First-principles data

Formula, Space group, Case, Theory, "Bond distance r_Ti–Si (bond with the largest elongation, ε_tensile = 12.5%) [Å]", "Bond distance r_Ti–Si (bond with the largest elongation, ε_tensile = 15%) [Å]", "Bond distance r_Ti–Si (bond with the largest elongation, ε_tensile = 17.5%) [Å]", "Bond distance r_Ti–Si (bond with the largest elongation, ε_tensile = 20%) [Å]", "Bond distance r_Ti–Si (bond with the largest elongation, ε_tensile = 22.5%) [Å]"
TiSi2 (titanium silicide), Fddd, "C54-type structure, setting with b < a < c, [010] tensile loading, remaining stresses relaxed to zero", r²SCAN, 3.017, 3.075, 3.134, 3.194, 3.254